{"compound": "Cu3TaSeS3(11-20) surface", "space_group": "#160", "method": "DFT-r2SCAN", "surface energy γ [J m-2]": 0.64}
{"compound": "CsRbC2O4(001) surface", "space_group": "#14", "method": "r2SCAN+rVV10", "surface energy γ [J m-2]": 0.30}
{"compound": "MgZnSnIrSbO8(100) surface", "space_group": "#19", "method": "DFT-r2SCAN", "surface energy γ [J m-2]": 1.27}
{"compound": "Cr5B4(001) surface", "space_group": "#131", "method": "DFT-r2SCAN", "surface energy γ [J m-2]": 2.55}